With DFT-PBEsol, we obtain for Zr4Zn2O (space group C2/m) a modulus of rigidity (G) of 65 GPa and a Young's modulus E of 167 GPa.

Calculations on Cu₂HfIn (space group Fm3̄m) with DFT-r2SCAN yield a modulus of rigidity (G) of 57 GPa and a Young's modulus E of 149 GPa.

Calculations on Fe₅Pt₃ (space group Cmmm) with DFT-r2SCAN yield a modulus of rigidity (G) of 54 GPa and a Young's modulus E of 149 GPa.

With DFT-r2SCAN, we obtain for ZrOTe (space group P4/nmm) a modulus of rigidity (G) of 28 GPa and a Young's modulus E of 70 GPa.

With DFT-r2SCAN, we obtain for RbAu₄In₆ (space group P6̄m2) a modulus of rigidity (G) of 24 GPa and a Young's modulus E of 65 GPa.

Calculations on ordered Ti₂In₀.₅Al₀.₅N (space group P3̄m1) with DFT-r2SCAN yield a modulus of rigidity (G) of 117 GPa and a Young's modulus E of 282 GPa.

With DFT (LDA), we obtain for Cr₂B₃ (space group Cmcm) a modulus of rigidity (G) of 219 GPa and a Young's modulus E of 540 GPa.

With r²SCAN+rVV10, we obtain for LiAsF₆ (space group R3̄) a modulus of rigidity (G) of 25 GPa and a Young's modulus E of 59 GPa.

Calculations on Sc₄ZnS₂ (space group Cmcm) with DFT-PBEsol yield a modulus of rigidity (G) of 42 GPa and a Young's modulus E of 110 GPa.

With r²SCAN+rVV10, we obtain for ZnTaO₃ (space group P1̄) a modulus of rigidity (G) of 48 GPa and a Young's modulus E of 130 GPa.

Calculations on Lu₃Al (space group P6₃/mmc) with DFT-r2SCAN yield a modulus of rigidity (G) of 39 GPa and a Young's modulus E of 94 GPa.

With r²SCAN+rVV10, we obtain for orthorhombic PdSe2 (space group Pbca) a modulus of rigidity (G) of 22 GPa and a Young's modulus E of 57 GPa.

Calculations on Sr₂ScF₇ (space group P2₁/c) with DFT-r2SCAN yield a modulus of rigidity (G) of 38 GPa and a Young's modulus E of 98 GPa.

With DFT-r2SCAN, we obtain for Hf₄BN₂ (space group Cmcm) a modulus of rigidity (G) of 130 GPa and a Young's modulus E of 326 GPa.

With r²SCAN+U, we obtain for LiNiNbO4 (space group P4122) a modulus of rigidity (G) of 53 GPa and a Young's modulus E of 138 GPa.

Calculations on NiV₂O₆ (space group P2₁/c) with r²SCAN+U yield a modulus of rigidity (G) of 58 GPa and a Young's modulus E of 152 GPa.

Calculations on HgCdTeS (space group I212121) with r²SCAN+rVV10 yield a modulus of rigidity (G) of 14 GPa and a Young's modulus E of 39 GPa.

Calculations on Y2V2O7 (space group P-1) with r²SCAN+U yield a modulus of rigidity (G) of 40 GPa and a Young's modulus E of 107 GPa.

With r²SCAN+rVV10, we obtain for V2Mo2O11 (space group R-3m) a modulus of rigidity (G) of 32 GPa and a Young's modulus E of 82 GPa.

With DFT-r2SCAN, we obtain for Tm₄Pd₃Ge (space group Pmm2) a modulus of rigidity (G) of 28 GPa and a Young's modulus E of 77 GPa.

Calculations on Na₉ScMo₆O₂₄ (space group R3̄) with DFT-r2SCAN yield a modulus of rigidity (G) of 16 GPa and a Young's modulus E of 41 GPa.

With DFT-r2SCAN, we obtain for LaZnPO (space group P4/nmm) a modulus of rigidity (G) of 45 GPa and a Young's modulus E of 113 GPa.

Calculations on YIn(PO₄)₂ (space group I4̄m2) with DFT-r2SCAN yield a modulus of rigidity (G) of 65 GPa and a Young's modulus E of 171 GPa.

With DFT-r2SCAN, we obtain for Fe₂CoSn₃ (space group Cmmm) a modulus of rigidity (G) of 50 GPa and a Young's modulus E of 127 GPa.